Simulation summary

Task: estimate the OFR2 result for Hf2N2O (space group I4/mmm).
Answer: ΔH_f -2.40 eV/atom

Task: estimate the r2SCAN+rVV10 result for CoNi2Mn (space group R-3m) (remark: doubtful: it includes the strain energy of another functional's geometry).
Answer: ΔH_f 0.03 eV/atom

Task: estimate the DFT-PBEsol result for rhombohedral Hf2PdAl3 (space group R-3m).
Answer: ΔH_f -0.64 eV/atom

Task: estimate the DFT-PBEsol result for Li2LaBiSe4 (space group P2/m).
Answer: ΔH_f -1.21 eV/atom